gallium sulfide (Ga2S3) [No. 109], Ge at the Ga position, 1 in 16 by DFT-r2SCAN => total spin magnetic moment of the cell 1 Bohr magnetons, largest atomic spin magnetic moment 0.198 Bohr magnetons
ZnAl6SnN8 [P-42m], Pb substituting for Al (site 3 of 3), 1 in 12 by v2-sregTM (remark: doubtful: the moment doesn't fit the electron count, so bands are partly filled on this k-mesh) => total spin magnetic moment of the cell 0.773 Bohr magnetons, largest atomic spin magnetic moment 0.109 Bohr magnetons
YScCu2O4 [P-3m1], Zn substituting for Cu, 1 in 8 by DFT-PBEsol => total spin magnetic moment of the cell 0.930 Bohr magnetons, largest atomic spin magnetic moment 0.096 Bohr magnetons
IrAsTe [No. 31], neutral As vacancy, 24-atom cell by vdW-DF-cx (remark: doubtful) => total spin magnetic moment of the cell 0.115 Bohr magnetons, largest atomic spin magnetic moment 0.025 Bohr magnetons
GeSiO4 [P-421m], neutral Si vacancy, 24-atom cell by DFT-PBEsol (remark: doubtful: the moment doesn't fit the electron count, so bands are partly filled on this k-mesh) => total spin magnetic moment of the cell 3.655 Bohr magnetons, largest atomic spin magnetic moment 0.361 Bohr magnetons
Sc2ZnO4 [R3m], Ti substituting for Sc (4-fold site), 1 in 8 by BLYP => total spin magnetic moment of the cell 1 Bohr magnetons, largest atomic spin magnetic moment 0.591 Bohr magnetons
strontium ruthenium osmium oxide (SrRuOsO6) [No. 149], S at the O position, 5.56% S by DFT-PBEsol (remark: doubtful) => total spin magnetic moment of the cell 0.000 Bohr magnetons, largest atomic spin magnetic moment 0.726 Bohr magnetons
Ga2GeO5 [Pnnm], P substituting for O (site 2 of 4), 1 in 20 by MS-B86bl => total spin magnetic moment of the cell 1 Bohr magnetons, largest atomic spin magnetic moment 0.321 Bohr magnetons
Sb2VO5 [No. 2], Bi at the Sb position, 1 in 8 by PBEsol+SOC => total spin magnetic moment of the cell 0.007 Bohr magnetons, largest atomic spin magnetic moment 0.879 Bohr magnetons, maximum magnitude of the site-projected orbital moment 0.011 Bohr magnetons
stillwellite-type SrBPO5, neutral H interstitial, 24-atom cell by DFT-PBEsol => total spin magnetic moment of the cell 1 Bohr magnetons
Al5P3As2 [No. 5], neutral As vacancy, 30-atom cell by DFT-r2SCAN => total spin magnetic moment of the cell 1 Bohr magnetons, largest atomic spin magnetic moment 0.075 Bohr magnetons
AgInTe2 [I-42d], Hf substituting for Ag, 1 in 10 by DFT-PBEsol (remark: doubtful: the moment doesn't fit the electron count, so bands are partly filled on this k-mesh) => total spin magnetic moment of the cell 1.759 Bohr magnetons, largest atomic spin magnetic moment 0.578 Bohr magnetons
NiTe2V2O10 [No. 2], neutral O vacancy (next to 1 Ni and 2 Te), 30-atom cell by DFT-PBEsol => total spin magnetic moment of the cell 4.002 Bohr magnetons, largest atomic spin magnetic moment 1.455 Bohr magnetons
InSeO3F [No. 11], P at the O position (2-fold site), 1 in 12 by DFT-r2SCAN => total spin magnetic moment of the cell 1 Bohr magnetons, largest atomic spin magnetic moment 0.453 Bohr magnetons
manganese chromium selenide (Mn4CrSe8) [No. 166], Cd at the Mn position (site 1 of 2), 1 in 8 by HISS => total spin magnetic moment of the cell 31 Bohr magnetons, largest atomic spin magnetic moment 4.550 Bohr magnetons
rubidium sodium rhodium bromide (Rb2NaRhBr6) [No. 164], neutral Rb vacancy, 30-atom cell by DFT-PBEsol => total spin magnetic moment of the cell 1 Bohr magnetons, largest atomic spin magnetic moment 0.207 Bohr magnetons
Ni3In [P63/mmc], Sn substituting for Ni, 1 in 18 by DFT-PBEsol (remark: doubtful) => total spin magnetic moment of the cell 0.000 Bohr magnetons
Na3POS3 [Cmc21], neutral H interstitial, 32-atom cell by DFT-r2SCAN => total spin magnetic moment of the cell 1 Bohr magnetons, largest atomic spin magnetic moment 0.128 Bohr magnetons
RaThN2 [P63/mmc], neutral Ra vacancy, 32-atom cell by r2SCAN+D3(BJ)-ATM (remark: doubtful: the moment doesn't fit the electron count, so bands are partly filled on this k-mesh) => total spin magnetic moment of the cell 1.899 Bohr magnetons, largest atomic spin magnetic moment 0.158 Bohr magnetons
In2Al6AsSb7 [P3m1], Ge substituting for In (next to 3 As and 1 Sb), 1 in 6 by DFT (LDA) (remark: doubtful) => total spin magnetic moment of the cell 0.000 Bohr magnetons, largest atomic spin magnetic moment 0.000 Bohr magnetons
KAuTe2 [P4/mbm], As substituting for Te, 1 in 16 by DFT-r2SCAN => total spin magnetic moment of the cell 0.999 Bohr magnetons, largest atomic spin magnetic moment 0.356 Bohr magnetons
Cs2RhF4Cl2 [No. 139], neutral Cl interstitial, 36-atom cell by MS1 => total spin magnetic moment of the cell 3 Bohr magnetons, largest atomic spin magnetic moment 0.739 Bohr magnetons
Mg3BN3 [No. 123], Ni at the B position, 1 in 4 by PBEsol+U+SOC (remark: doubtful: the moment doesn't fit the electron count, so bands are partly filled on this k-mesh) => total spin magnetic moment of the cell 2.015 Bohr magnetons, largest atomic spin magnetic moment 1.294 Bohr magnetons, maximum magnitude of the site-projected orbital moment 0.027 Bohr magnetons
zinc-blende BP, Cd at the B position, 1 in 27 by DFT (LDA) (remark: doubtful) => total spin magnetic moment of the cell 0.003 Bohr magnetons, largest atomic spin magnetic moment 0.000 Bohr magnetons
intermetallic Mn2CoAl [No. 216], Cd at the Al position, 1 in 8 by DFT-r2SCAN (remark: doubtful: the run may have ended in a false, metastable or unconverged electronic or spin state) => total spin magnetic moment of the cell 63 Bohr magnetons, largest atomic spin magnetic moment 3.665 Bohr magnetons
chromium nickel fluoride (CrNiF6) [No. 148], O at the F position, 1 in 24 by DFT-PBEsol => total spin magnetic moment of the cell 1 Bohr magnetons, largest atomic spin magnetic moment 1.761 Bohr magnetons
AgSe2O5 [No. 2], Cd at the Ag position, 1 in 4 by r2SCAN+D3(BJ) => total spin magnetic moment of the cell 1 Bohr magnetons, largest atomic spin magnetic moment 0.383 Bohr magnetons
AsS2 [No. 4], Ga at the S position (site 3 of 8), 1 in 16 by rVV10 => total spin magnetic moment of the cell 1 Bohr magnetons, largest atomic spin magnetic moment 0.084 Bohr magnetons
strontium aluminum sulfide (SrAl2S4) [No. 66], neutral Sr on the Al site, 28-atom cell by DFT-PBEsol (remark: doubtful) => total spin magnetic moment of the cell 0.500 Bohr magnetons, largest atomic spin magnetic moment 0.153 Bohr magnetons
GeS2O8 [No. 12], neutral Li interstitial, 33-atom cell by rVV10 => total spin magnetic moment of the cell 1 Bohr magnetons, largest atomic spin magnetic moment 0.270 Bohr magnetons
VNCl4 [P-1], neutral Cl-on-N antisite, 36-atom cell by r2SCAN+D3(BJ) => total spin magnetic moment of the cell 2 Bohr magnetons, largest atomic spin magnetic moment 1.749 Bohr magnetons
ZnFePO5 [No. 2], neutral Fe on the Zn site, 32-atom cell by DFT-r2SCAN => total spin magnetic moment of the cell 4 Bohr magnetons, largest atomic spin magnetic moment 3.938 Bohr magnetons